DFT results

CrTi3C4 [I4/mmm] by r2SCAN -> density 5.16 g/cm³, cohesive energy 6.67 eV/atom, states at Fermi level 0.337 per eV per atom
La2BaGeSe2 [P-3m1] by r²SCAN+rVV10 -> density 5.64 g/cm³, energy above competing phases 25 meV/atom, cohesive energy 5.26 eV/atom, states at Fermi level 0.06 per eV per atom
Ba2Zr2Al7Pb [P-3m1] by r2SCAN -> density 4.38 g/cm³, cohesive energy 4.01 eV/atom, states at Fermi level 0.406 per eV per atom
AgAsO3 [Pn-3], spin polarisation off by r2SCAN -> density 6.74 g/cm³, cohesive energy 3.75 eV/atom, states at Fermi level 0.04 per eV per atom
YCsO2 [R-3m] by r²SCAN+rVV10 -> density 5.77 g/cm³, energy above competing phases -57 meV/atom, cohesive energy 5.67 eV/atom
Ca10VO24P5F2 [Pm] by r2SCAN -> density 3.22 g/cm³, energy above competing phases 2 meV/atom, cohesive energy 5.92 eV/atom
PdAl3 [Cmcm] by r2SCAN -> density 4.97 g/cm³, energy above competing phases 46 meV/atom, cohesive energy 4.18 eV/atom, states at Fermi level 0.31 per eV per atom [lab value: PdAl3 (phase not stated): density = 4.583 g/cm³ (X-ray)]
SnAl4Te4 [I-4] by r2SCAN -> density 4.31 g/cm³, energy above competing phases 2 meV/atom, cohesive energy 3.39 eV/atom
Cs4Ca4La10Te15 [P-3m1] by r²SCAN+rVV10 -> density 5.13 g/cm³, energy above competing phases 34 meV/atom, cohesive energy 4.45 eV/atom, states at Fermi level 0.53 per eV per atom
Mo3Cs2Te4 [Pm-3m] by r2SCAN -> density 5.37 g/cm³, energy above competing phases 122 meV/atom, cohesive energy 3.64 eV/atom
MnGeO3 [Pbca] by r²SCAN+U -> density 4.75 g/cm³, energy above competing phases -7 meV/atom [lab value: density = 4.777 g/cm³ (orthopyroxene, calculated from lattice constants, X-ray diffraction)]
TaHfMg3La3O12 [Ia-3] by r2SCAN -> density 6.37 g/cm³, energy above competing phases 14 meV/atom, cohesive energy 6.73 eV/atom
SnAs2 [Pnnm] by r2SCAN -> density 5.94 g/cm³, energy above competing phases 61 meV/atom, cohesive energy 2.99 eV/atom, states at Fermi level 0.31 per eV per atom
Sr3B8O13F4 [Cm] by r2SCAN -> density 4.06 g/cm³, energy above competing phases 6 meV/atom, cohesive energy 6.44 eV/atom
AlV2B6 [P6/mmm] by r2SCAN -> density 4.46 g/cm³, cohesive energy 6.07 eV/atom, states at Fermi level 0.268 per eV per atom
shcherbinaite (V2O5) by r2SCAN -> density 3.39 g/cm³, energy above competing phases 12 meV/atom, cohesive energy 5.83 eV/atom [lab value: density = 3.35 g/cm³ (orthorhombic, theoretical density), cohesive energy = 3802 kJ/mol (orthorhombic, atomization energy at 0 K)]
MgBeSe2 [I-42d] by r2SCAN -> density 3.72 g/cm³, energy above competing phases 44 meV/atom, cohesive energy 3.80 eV/atom
Sn2Ti5B8 [P-3m1] by r2SCAN -> density 5.66 g/cm³, energy above competing phases 60 meV/atom, cohesive energy 6.18 eV/atom, states at Fermi level 0.20 per eV per atom
LiTe [Pmmn] by r²SCAN+D4 -> density 4.27 g/cm³, states at Fermi level 0.567 per eV per atom
Hf5Ge2N4 [R-3m] by r2SCAN -> density 12.10 g/cm³, cohesive energy 6.75 eV/atom, states at Fermi level 0.204 per eV per atom
MgHfO3 [R3c] by r2SCAN -> density 7.33 g/cm³, energy above competing phases 32 meV/atom, cohesive energy 6.76 eV/atom
WNb11B12O [Pm], spin polarisation off by r2SCAN -> density 7.97 g/cm³, cohesive energy 6.99 eV/atom, states at Fermi level 0.315 per eV per atom
Ti2Zr2Hf3N8 [C2/m] by r2SCAN -> density 8.74 g/cm³, energy above competing phases 46 meV/atom, cohesive energy 7.08 eV/atom, states at Fermi level 0.27 per eV per atom
La3SbHO2Cl [P4/nmm] by r²SCAN+rVV10 -> density 6.11 g/cm³, energy above competing phases 0 meV/atom, cohesive energy 5.75 eV/atom